Computed values

| Formula | Case | Functional | Final-state Ge–Ge bond length for the shorter of the two newly formed bonds [angstrom] | Bond length r(Ge–Ge) in the reaction product (longer of two bonds created) [angstrom] |
|---|---|---|---|---|
| otherwise H-covered Si(001)-2×1 | reaction GeCl2(g) → GeCl2* (addition to dangling bonds; the Ge atom bridges the two sites) at the two atoms of one dimer (bare Ge and bare Ge), 2.36 nm² cell | r²SCAN+rVV10 | 2.43 | 2.43 |